First-principles data

1. Ba$_{2}$F$_{6}$Pb (Immm, #71), (100) surface, 4.3 Å thick layer: DFT (PBEsol) theoretical energy band gap 5.15 eV
2. LiNbO2 (P63/mmc), Br substituting for O, 1 in 16: HSE06 hybrid DFT (remark: doubtful: it includes the strain energy of another functional's geometry) substitution energy 5.92 eV
3. Ag$_{8}$Ga$_{4}$Sr (C2/m, #12), neutral $\mathrm{V_{Ag}}$ defect (10-fold site), 26 atoms per supercell: HSE06 hybrid DFT density of states N(E) averaged over approximately E$_{F}$ ± 0.4 eV 0.274 states/eV per atom
4. PtZnZr (P$\bar{6}$2m, #189): PET-OMAD-S (machine-learned potential) bulk modulus B$_{0}$ 152 GPa
5. Ag$_{7}$Rh (Fm$\bar{3}$m, #225): SOGGA Poisson's ratio ν$_{H}$ in the Hill approximation 0.372
6. Ca$_{3}$Mo$_{2}$O$_{10}$Pb (Pmm2, #25): r2SCAN+rVV10 (remark: doubtful) CBM effective mass 1.91 m_0
7. Ti3FeIr2 (P4/mmm), (101) surface, 8.4 Å film: HSE06 hybrid DFT theoretical energy band gap 0.00 eV
8. Ba2In5Al3 (P-4m2), neutral Al vacancy (5-fold site), 30-atom cell: HSE06 hybrid DFT density of states N(E) averaged over approximately E$_{F}$ ± 0.4 eV 0.299 states/eV per atom
9. Hf$_{3}$NZn$_{3}$ (Fd$\bar{3}$m, #227), $\mathrm{Nb_{Hf}}$ defect, substitution level 1/12: r2SCAN meta-GGA a-axis length 11.92 Å, mean distance between the dopant and its 2 nearest neighbours 2.205 Å, relative change in volume per atom -0.509 %
10. TiRhAs (F-43m), (110) surface, 4.1 Å film: HSE06 hybrid DFT electron affinity 3.48 eV
11. Mo$_{3}$S$_{2}$Se$_{3}$Te (Cm, #8): r2SCAN+D3(BJ) ΔE$_{f}$ -0.76 eV per atom
12. Cs3K2AuAs2 (R-3m), (11-20) surface, 14.9 Å film: r2SCAN meta-GGA electron affinity 1.64 eV
13. Al$_{3}$O$_{7}$P (R3m, #160), neutral $\mathrm{V_{O}}$ defect (2-fold site), 33-atom supercell, referenced to the pure elements: DFT (PBEsol) (remark: doubtful: two programs disagree under PBEsol) defect formation energy 4.72 eV
14. Ba$_{2}$Hf$_{2}$O$_{7}$Sr (I4/mmm, #139), neutral $\mathrm{V_{Ba}}$ defect, 24 atoms per supercell: r2SCAN+D3(BJ)-ATM total spin moment m$_{s}$ of the cell 2 Bohr magnetons, largest on-site spin moment 0.272 Bohr magnetons
15. NPtV$_{3}$ (C2/m, #12), (100) surface, 8.8 Å thick layer: HSE03 (remark: doubtful: it includes the strain energy of another functional's geometry) specific surface energy 2.70 J/m2
16. Ca3RhIn3Ge2 (P-62m), (10-10) surface, 12.7 Å film: DFT (PBEsol) specific surface energy 0.96 J/m2
17. AlIn$_{3}$NP$_{3}$ (R3m, #160): r2SCAN meta-GGA a-axis length 3.938 Å, lattice parameter c 77.67 Å
18. CuHfPd (P4/mmm, #123), (110) surface, 9.5 Å thick layer: vdW-DF-C09 (remark: doubtful: it includes the strain energy of another functional's geometry) specific surface energy 2.10 J/m2
19. Nb5Mn (P4/mmm), (101) surface, 9.1 Å film: MACE-MPA-0 (machine-learned potential) specific surface energy 2.31 J/m2
20. CuNiRhTa (I$\bar{4}$m2, #119), (100) surface, 7.6 Å thick layer: HSE12s density of states N(E) averaged over approximately E$_{F}$ ± 0.2 eV 0.588 states/eV per atom
21. Rh2MoO6 (P42/mnm): HSE06 hybrid DFT (remark: doubtful) theoretical min. direct gap 0.742 eV
22. CoPTe (P2$_{1}$/c, #14), (010) surface, 5.8 Å thick layer: mBEEF IP 5.21 eV
23. CrMo$_{4}$Nb (P4/mmm, #123): DFT (PBEsol) min. optical phonon freq. at Γ (imag. as negative) 95.66 cm^-1
24. Ca$_{5}$GaGe$_{2}$ (I4/mcm, #140), $\mathrm{Sn_{Ga}}$ defect, substitution level 1/4: r2SCAN meta-GGA (remark: doubtful: the average over energy may be far from the value at the Fermi level itself, and can even change the other way) density of states N(E) averaged over approximately E$_{F}$ ± 0.4 eV 0.538 states/eV per atom